Simulation summary

At the HSE06-D3//r2SCAN+rVV10 level, BH3 on low-cristobalite SiO2(101) with OSiMe3 and OH densities of 2.4 and 2.4 per nm², respectively (adsorbed without dissociation, 0.61/nm²) (remark: not checked against measurements; distant slab atoms move, so it may depend on the cell's size; one of several forms of this termination; counts from the monomer, though the vapour can be largely dimers; at best metastable, as a reacted form is lower in r2SCAN+rVV10) shows a binding energy to the surface (negative if bound) of -0.84 eV.